DFT results

Task: estimate the LDA result for a neutral Te-on-Se antisite (site 2 of 2) in Zn6Se5Te [P31m] (36-atom cell, from the pure elements) (remark: doubtful: it includes the strain energy of another functional's geometry).
Answer: formation energy E_f 0.50 eV

Q: What does PBEsol give for a neutral S vacancy in ScPd5S [P4/mmm] (28-atom cell, from the pure elements)?
A: The formation energy E_f is 1.58 eV.

Q: What does HSE06 give for a neutral vacancy on the selenium sublattice (next to 4 Zn) in beryllium cadmium zinc selenide (Be2CdZn2Se5) [No. 160] (pure-element reservoirs, 40-atom supercell)?
A: The formation energy E_f is 3.85 eV.

Task: estimate the PBEsol result for a neutral vacancy on the gallium sublattice (site 1 of 3) in AlGa5P2Sb4 [No. 1] (pure-element reservoirs, 24-atom supercell).
Answer: formation energy E_f 2.23 eV

Task: estimate the AM05 result for a neutral vacancy on the oxygen sublattice (site 4 of 4) in magnesium titanium niobium oxide (MgTiNb2O8) [No. 5] (pure-element reservoirs, 24-atom supercell) (remark: doubtful: it includes the strain energy of another functional's geometry).
Answer: formation energy E_f 4.85 eV

Task: estimate the r²SCAN+SOC result for a neutral vacancy on the selenium sublattice (site 1 of 2) in S4Se3TeZn8 [No. 25] (pure-element reservoirs, 32-atom supercell) (remark: doubtful: it includes the strain energy of another functional's geometry).
Answer: formation energy E_f 3.78 eV

Q: What does PBEsol give for neutral silicon on the tin site in GeSi2Sn [No. 24] (pure-element reservoirs, 32-atom supercell)?
A: The formation energy E_f is -0.17 eV.

Task: estimate the PBEsol result for a neutral vacancy on the strontium sublattice (site 3 of 3) in strontium bismuth oxide (Sr4Bi2O) [No. 11] (pure-element reservoirs, 28-atom supercell).
Answer: formation energy E_f 3.03 eV

Q: What does PBEsol give for a neutral vacancy on the oxygen sublattice (site 8 of 8) in hafnium tin oxide (HfSn3O8) [No. 8] (pure-element reservoirs, 36-atom supercell)?
A: The formation energy E_f is 4.75 eV.

Q: What does r²SCAN+D3(BJ) give for a neutral vacancy on the titanium sublattice in intermetallic Mg2TiRh4In [No. 123] (pure-element reservoirs, 32-atom supercell)?
A: The formation energy E_f is 5.02 eV.

Q: What does r²SCAN+D3(BJ)-ATM give for a neutral vacancy on the oxygen sublattice (next to 1 Si) in HfO8SiSn2 [No. 71] (pure-element reservoirs, 24-atom supercell)?
A: The formation energy E_f is 4.26 eV.

Q: What does r²SCAN give for neutral sulfur on the tellurium site in S2SeTeZn4 [No. 25] (pure-element reservoirs, 32-atom supercell)?
A: The formation energy E_f is -0.95 eV.

Task: estimate the PBEsol result for the neutral carbon interstitial in intermetallic HfZr12Zn3 [No. 123] (pure-element reservoirs, 32-atom supercell).
Answer: formation energy E_f -1.19 eV

Q: What does r²SCAN give for a neutral vacancy on the zinc sublattice (site 2 of 3) in cadmium zinc selenide (Cd5Zn3Se8) [No. 8] (pure-element reservoirs, 32-atom supercell)?
A: The formation energy E_f is 3.61 eV.

Task: estimate the LDA result for a neutral Mo interstitial in Mo2Ge3 [C2/m] (30-atom cell, Mo-rich) (remark: doubtful: it includes the strain energy of another functional's geometry).
Answer: formation energy E_f -0.01 eV

Task: estimate the r²SCAN result for neutral palladium on the bismuth site in intermetallic Pd9AgBi2 [No. 123] (pure-element reservoirs, 24-atom supercell).
Answer: formation energy E_f 1.14 eV

Q: What does r²SCAN+rVV10 give for a neutral vacancy on the molybdenum sublattice (site 2 of 4) in Mo4SSe5Te2 [No. 1] (pure-element reservoirs, 24-atom supercell)?
A: The formation energy E_f is 3.98 eV.

Q: What does r²SCAN give for the neutral strontium self-interstitial in intermetallic Sr2MgIn7 [No. 115] (pure-element reservoirs, 40-atom supercell)?
A: The formation energy E_f is 1.97 eV.

Q: What does r²SCAN+D3(BJ) give for neutral antimony on the arsenic site in As2Bi3SbY6 [No. 2] (pure-element reservoirs, 36-atom supercell)?
A: The formation energy E_f is 0.80 eV.

Q: What does SevenNet-0 (machine-learned potential) give for a neutral Cr vacancy in VCrPd6 [P4/mmm] (32-atom cell, from the pure elements)?
A: The formation energy E_f is 0.81 eV.

Task: estimate the rVV10 result for neutral germanium on the tellurium site (site 6 of 7) in Ge2SSb4Te7 [No. 6] (pure-element reservoirs, 28-atom supercell) (remark: doubtful: the cells may differ in a second way, such as a distortion that only some of them made, so their differences needn't come from the stated change).
Answer: formation energy E_f 1.28 eV

Task: estimate the LDA result for a neutral vacancy on the aluminum sublattice (4-fold site) in intermetallic LaAl4 [No. 139] (La-rich environment, 25 atoms per supercell) (remark: doubtful: it includes the strain energy of another functional's geometry).
Answer: formation energy E_f 0.29 eV

Task: estimate the AM05 result for a neutral Pd-on-Ni antisite (next to 10 Ni and 2 Pt) in PtPdNi3 [C2/m] (30-atom cell, from the pure elements) (remark: doubtful: it includes the strain energy of another functional's geometry).
Answer: formation energy E_f 0.00 eV

Q: What does r²SCAN+SOC give for a neutral C vacancy (next to 6 Zr) in ScZrSnC [P-3m1] (32-atom cell, from the pure elements) (remark: doubtful: it includes the strain energy of another functional's geometry)?
A: The formation energy E_f is 3.36 eV.

Q: What does r²SCAN+D3(BJ)-ATM give for the neutral sulfur self-interstitial in Cd5S2Se4Zn [No. 8] (pure-element reservoirs, 36-atom supercell)?
A: The formation energy E_f is 0.97 eV.

Task: estimate the r²SCAN result for neutral arsenic on the aluminum site (site 2 of 2) in indium aluminum arsenide (In3AlAs4) [No. 6] (pure-element reservoirs, 32-atom supercell) (remark: doubtful: it includes the strain energy of another functional's geometry).
Answer: formation energy E_f 2.34 eV

Task: estimate the BEEF-vdW result for a neutral Pd vacancy in ScPdCu [Cmcm] (36-atom cell, from the pure elements) (remark: doubtful: it includes the strain energy of another functional's geometry).
Answer: formation energy E_f 1.97 eV

Q: What does HSE06 give for a neutral Ti vacancy (site 1 of 2) in Nb2Ti3C5 [R-3m] (40-atom cell, from the pure elements) (remark: doubtful: it includes the strain energy of another functional's geometry)?
A: The formation energy E_f is 8.36 eV.

Task: estimate the vdW-DF result for a neutral vacancy on the selenium sublattice (2-fold site) in Al5As3Se3 [No. 6] (pure-element reservoirs, 33-atom supercell) (remark: doubtful: it includes the strain energy of another functional's geometry).
Answer: formation energy E_f 1.95 eV

Task: estimate the PBEsol result for the neutral scandium self-interstitial in barium scandium hafnium oxide (Ba2ScHfO6) [No. 225] (pure-element reservoirs, 30-atom supercell).
Answer: formation energy E_f -5.81 eV

Q: What does PBEsol give for a neutral vacancy on the zinc sublattice in magnesium cadmium zinc telluride (Mg2Cd2ZnTe5) [No. 119] (pure-element reservoirs, 50-atom supercell) (remark: doubtful)?
A: The formation energy E_f is 2.72 eV.

Task: estimate the HSE06 result for a neutral S interstitial in W3MoS2Se6 [P-6m2] (36-atom cell, from the pure elements) (remark: doubtful: it includes the strain energy of another functional's geometry).
Answer: formation energy E_f 1.75 eV